DFT results

Calculations on O6Sr2TiZr (P4/mmm) (lattice parameters set to Sr2HfZrO6 values) with PBE yield an average nearest-neighbor distance ⟨d_NN⟩ of 2.200 Å and a mean bond length between the Ti site and its 6 nearest neighbours of 2.043 Å.
Calculations on CdLi2S4Si (I-4) (-2% uniaxial strain parallel to [001]) with PBE yield an elastic strain energy of 0.739 meV/atom and a σ (uniaxial, tension positive) of -0.539 GPa.